crystal	space group	functional	E_form [eV/atom]	measured
chalcopyrite CdGeAs2	I-42d	r²SCAN	-0.16	formation enthalpy = -64.8 kJ/mol